Calculations on the aqueous cleavage of the Si-As bond of SiH2(OH)-AsH2 (a cluster model of arsenic-doped silicon) by OH⁻ (3 further explicit waters, etchant at 1 mol/L, associative path) with ωB97M-V/C-PCM//B3LYP-D4 (remark: this method missed its lab check) yield a Gibbs energy of activation at 25 °C taken as the largest increase from the reactants or any preceding minimum of 51.9 kJ/mol and a log₁₀(k$_{TST}$/s⁻¹) per bond (25 °C, [etchant] = 1 M) of 3.7.

Calculations on the aqueous cleavage of the Si-O bond of Si(CH2Cl)(OH)2-OSiH3 (a cluster model of a low-k film or a silane's monolayer) by HF with H3O⁺ (3 further explicit waters, etchant at 1 mol/L, its parts already together, a second alternative to the lowest path found, associative path) with PBE0-D3(BJ)/SMD//B3LYP-D4 (remark: this method missed its lab check; the vibrations don't confirm a saddle) yield a Gibbs energy of activation at 25 °C taken as the largest increase from the reactants or any preceding minimum of 81.9 kJ/mol.